formula & symmetry & system & method & mean density of states in a window of roughly ±0.2 eV centred on E$_{F}$ [states/eV per atom] \\
\hline
ScSnH5 & Immm & - & HSE06 & 0.094 \\
Sc3InO & Pm-3m & +1% uniaxial strain along [111] & HSE06 & 0.506 \\